Si4C in Imma; GFN1-xTB (tight binding); average DOS within approximately ±0.2 eV of the Fermi level: 0.281 states/eV per atom
NiAl₂ in I4/mmm; PBEsol; average DOS within approximately ±0.2 eV of the Fermi level: 0.269 states/eV per atom; mean magnitude of the group velocity on the Fermi surface: 7.697 10⁵ m/s
ordered Sn₀.₁Si₀.₄Ge₀.₅ in R3m; PBE; average DOS within approximately ±0.2 eV of the Fermi level: 0.057 states/eV per atom
RuRh in C2, pressure: 12 GPa; PBEsol; average DOS within approximately ±0.2 eV of the Fermi level: 0.891 states/eV per atom
RuCrCN in P6̄m2; LAK; average DOS within approximately ±0.2 eV of the Fermi level: 0.582 states/eV per atom
CuO in P42/mmc, -1.2% uniaxial strain along [001]; LDA; average DOS within approximately ±0.2 eV of the Fermi level: 0.522 states/eV per atom; mean magnitude of the group velocity on the Fermi surface: 3.181 10⁵ m/s; strain energy: 1.212 meV per atom; tension-positive uniaxial stress: -2.989 GPa
B2 LuAu in Pm-3m; r2SCAN; average DOS within approximately ±0.2 eV of the Fermi level: 0.459 states/eV per atom; mean magnitude of the group velocity on the Fermi surface: 7.843 10⁵ m/s
CoNiGeSi in Pmn2₁, uniaxially strained by +2.4% along [010], zero transverse strain; PBE; average DOS within approximately ±0.2 eV of the Fermi level: 0.426 states/eV per atom; strain energy: 5.602 meV per atom; tension-positive uniaxial stress: 5.614 GPa
GePb4C in Cm; PBE; average DOS within approximately ±0.2 eV of the Fermi level: 0.344 states/eV per atom
RhCu₃ in Cmmm; PBE; average DOS within approximately ±0.2 eV of the Fermi level: 0.713 states/eV per atom; mean magnitude of the group velocity on the Fermi surface: 3.869 10⁵ m/s
MoSnTe₄ in P2/m; optB88-vdW; average DOS within approximately ±0.2 eV of the Fermi level: 0.674 states/eV per atom; modulus of rigidity (Hill average): 17.71 GPa; Young's modulus (Voigt–Reuss–Hill average): 45.17 GPa; VRH Poisson's ratio: 0.275
Ca2BiNbO6 in P4/mmm; BLYP; average DOS within approximately ±0.2 eV of the Fermi level: 0.122 states/eV per atom